{"compound": "LaZn3Ga", "space_group": "I4mm", "method": "PET-OMat-S (machine-learned potential)", "c44 [GPa]": 44.34, "Hill-averaged Poisson ratio": 0.274, "polycrystalline longitudinal sound velocity [km/s]": 4.126, "transverse wave speed cT in a polycrystalline solid [km/s]": 2.303, "elastic-constant Debye temperature TD [K]": 281.4}
{"compound": "BaMgCu2", "space_group": "R-3m", "method": "MACE-MPA-0 (machine-learned potential)", "c44 [GPa]": 12.83, "Hill-averaged Poisson ratio": 0.283, "polycrystalline longitudinal sound velocity [km/s]": 3.354, "transverse wave speed cT in a polycrystalline solid [km/s]": 1.845, "elastic-constant Debye temperature TD [K]": 208.3}
{"compound": "BaAg2AuZn", "space_group": "I4mm", "method": "PET-MAD-S 1.6 (machine-learned potential)", "c44 [GPa]": 18.59, "Hill-averaged Poisson ratio": 0.380, "polycrystalline longitudinal sound velocity [km/s]": 2.948, "transverse wave speed cT in a polycrystalline solid [km/s]": 1.296, "elastic-constant Debye temperature TD [K]": 151.9}
{"compound": "Mg4NiCu", "space_group": "I422", "method": "DFT-PBEsol", "c44 [GPa]": 33.55, "Hill-averaged Poisson ratio": 0.304, "polycrystalline longitudinal sound velocity [km/s]": 5.364, "transverse wave speed cT in a polycrystalline solid [km/s]": 2.844, "elastic-constant Debye temperature TD [K]": 367.0}